Simulation summary

Calculations on a two-dimensional crystal of WS2 with GFN1-xTB (tight binding) yield a highest zone-centre vibration of the computed cell of 441.9 cm⁻¹. Calculations on CsRbPt3S4 in Cmmm, no. 65 with MACE-MPA-0+D3(BJ) (machine-learned potential) yield a highest zone-centre vibration of the computed cell of 366.0 cm⁻¹ and an energy relative to the Fmm2 order of -0.250 meV/atom.